PET-MAD-S 1.6 (machine-learned potential) run on InGa3BBi5 (R3m) finished: average volume per atom = 31.0 Å³/atom
HSE06 hybrid DFT run on Cs6OSe2 (P-3m1), at 0.5 GPa finished: average volume per atom = 38.1 Å³/atom
rVV10 run on tetragonal SrNi2Ge2 (I4/mmm) finished: average volume per atom = 18.5 Å³/atom
r2SCAN meta-GGA run on cubic PtAg (Pm-3m) finished: average volume per atom = 16.3 Å³/atom
r2SCAN meta-GGA run on tetragonal Pt5Au (P4/mmm) finished: average volume per atom = 15.6 Å³/atom
PET-OMAD-S (machine-learned potential) run on tetragonal Ba2YAuO6 (P4/mmm), P4/mmm order with 67% unlike pairs finished: average volume per atom = 14.9 Å³/atom
r2SCAN meta-GGA run on tetragonal TaRh (P4/nmm) finished: average volume per atom = 16.1 Å³/atom
r2SCAN meta-GGA run on hexagonal BaPdSe3 (P6_3/mmc) finished: average volume per atom = 26.2 Å³/atom
EAM (force field) run on Ta5Pd2 (I4/mmm) finished: average volume per atom = 17.5 Å³/atom
HSE06 hybrid DFT run on rhombohedral In3Al2P3As2 (R3m), -2.4% biaxial strain in the (0001) plane finished: average volume per atom = 23.7 Å³/atom
SOGGA run on orthorhombic HfRh6Au2 (Immm) finished: average volume per atom = 14.6 Å³/atom
vdW-DF3-opt2 run on rhombohedral Zr5Se8 (R-3m) finished: average volume per atom = 23.3 Å³/atom
PET-MAD-S 1.6 (machine-learned potential) run on InGeTe2 (P4/mmm) finished: average volume per atom = 28.4 Å³/atom
WC run on spinel nickel germanate, at 7.5 GPa finished: average volume per atom = 9.6 Å³/atom
DFT (PBEsol) run on HfSiC2 (P63mc) finished: average volume per atom = 12.9 Å³/atom
r2SCAN meta-GGA run on trigonal MgZn2Bi2 (P-3m1) finished: average volume per atom = 25.3 Å³/atom